DFT results

At the HSE06 on r2SCAN geometries level, an O atom (bonded to 2 In and 2 Zn; 3.74 Å from the defect) at an O vacancy holding two H (charge +2; as one H on metal and a hydroxyl; the missing O was bonded to 4 In; nearest metals In at 2.3 Å, In at 2.3 Å, In at 2.3 Å, In at 2.6 Å and Ga at 3.6 Å) in amorphous InGaZnO4 of low density (5.53 g/cm³) (remark: such values missed their lab check; a learned potential made the glass) shows a C_Q (e²qQ/h) of ¹⁷O of 1.11 MHz.